First-principles data

K2SnSeTe (P21/m), +2.25% uniaxial strain along [010]; HSE; volume: 40.4 Å³/atom